DFT results

r2SCAN meta-GGA run on wurtzite ZnO:Ga with 8.33% cation-site substitution and 4.17% of cation sites vacant for charge compensation, zero external stress, single Zn42Ga4O48 SQS cell, concerted ferroelectric switching via layered hexagonal geometry (remark: not checked against measurements) finished: ferroelectric switching barrier = 92.7 meV per formula unit, energy difference between the reversed and initial states at fixed dopant positions = 1.1 meV per formula unit
HSE06 on r2SCAN geometries run on amorphous multicomponent oxide with In, Ga and Zn cations in a mole ratio of 2:3:1, O atom (bonded to 1 In and 3 Ga; 3.68 Å from the defect) at interstitial H (charge +1; as a hydroxyl; nearest metals Ga at 2.4 Å, Ga at 2.5 Å, Ga at 2.9 Å, Ga at 2.9 Å and In at 3.4 Å) (remark: such values missed their lab check; a learned potential made the glass) finished: ¹⁷O C_Q = 3.04 MHz
HSE06 hybrid DFT run on rhombohedral molybdenum disulfide, substitutional Sr impurity at the Mo site finished: zero-phonon line for electron capture in charge state -1 = 0.66 eV, structural relaxation energy after a defect of charge -1 captures an electron = 0.05 eV, emission peak energy for radiative electron capture in charge state -1 = 0.60 eV, full width at half maximum of the emission band at 300 K for electron capture at charge -1 = 0.13 eV
rev-vdW-DF2 with HSE06 band edges run on Aurivillius-phase strontium bismuth tantalate (Cmc21, no. 36), substitutional Si impurity at the Sr site, μ_i = μ_i(pure element) for every species (remark: not checked against measurements) finished: formation energy ΔE_f with the Fermi level at the center of the bandgap = 2.08 eV, lowest-formation-energy charge state at midgap = 2 e
HSE06 hybrid DFT run on ordered Mg0.25Zn0.75Se (P-43m, no. 215), interstitial Ti, ordered phase of the alloy (remark: a lower state may be missing; a charge may not be stable; a further charge may be stable; this method missed its lab check) finished: maximum stable charge state, q_max = 3 e
r2SCAN meta-GGA run on antimony diffusion in bulk face-centered cubic iridium (remark: this method missed its lab check) finished: substitutional Sb energy relative to the most stable Sb site there = 0.00 eV, energy of the Sb–vacancy pair on the Ir lattice sites above the Sb ground-state configuration there = 1.04 eV
r2SCAN meta-GGA run on Ti at the Σ9 (221)[1-10] symmetric tilt boundary in body-centred cubic Mo, substitutional at Mo site, 1.12 solute atoms/nm² finished: d_min(Ti-Mo) = 2.73 Å, net Bader charge of the Ti solute atom = 1.27 e, additional expansion perpendicular to the boundary plane vs. the clean boundary = 0.00 Å
HSE06 hybrid DFT run on A-type lanthanum oxide, interstitial Br, most stable configuration on the diffusion path (remark: not checked against measurements) finished: relaxation volume for q = -1, E_F at the VBM = 45.2 Å3, relaxation volume in charge state -1 with the Fermi level at the conduction band minimum = 44.3 Å3
HSE06 on r2SCAN geometries run on amorphous multicomponent oxide with In, Ga and Zn cations in a mole ratio of 1:3:2, O atom (bonded to 1 In and 2 Ga; 3.20 Å from the defect) at an O vacancy (charge 0; the missing O was bonded to 2 In and 2 Zn; nearest metals Zn at 1.4 Å, In at 1.8 Å, Zn at 2.3 Å, In at 3.1 Å and Zn at 3.2 Å) (remark: such values missed their lab check; a learned potential made the glass) finished: ¹⁷O C_Q = 4.75 MHz
DFT (PBEsol) run on α-cristobalite SiO2(101) with 4.9 single silanols per nm², band of the bend of OH bonded to Hf (2 modes per cell) at the reacting site before the step Hf-O-H* + Hf(NMe2)4 → Hf-O-Hf(NMe2)3* + HNMe2 (earlier: HfCl4 binds at O-H and loses Cl as HCl, then H2O replaces the grafted group's Cl with OH, releasing HCl (three times)), 1.6 nm² cell (remark: not checked against measurements; less sure, as it couples to atoms that were held; rough, from few k-points) finished: integrated IR absorption intensity per cell, summed over both in-plane polarisations = 600 km/mol
rev-vdW-DF2 run on HCOOH* → COOH* + H* on Ru(0001) with 1.3 1,5-cyclooctadiene molecules per nm² preadsorbed, 1.59 nm² cell, cod: 1,5-cyclooctadiene (remark: this method missed its lab check on clean surfaces' barriers; any barrier to entering the layer is left out) finished: E_a,app (from the gas-phase reactant) = -0.50 eV
harmonic transition-state theory on r2SCAN+rVV10//rev-vdW-DF2 run on reaction Al(CH3)(Cp)* → Al(Cp)* + CH3* on Al-terminated D023-ZrAl3(110) (remark: the same calculation in rev-vdW-DF2 missed its lab check on barriers) finished: log10(k_f/s⁻¹) at 200 °C = 12.1, log10(k_f/s⁻¹) at 300 °C = 12.1, log10(k_f/s⁻¹) at 400 °C = 12.2, log10 of the reverse reaction rate per site in s⁻¹ at unit coverages and 300 °C = 10.7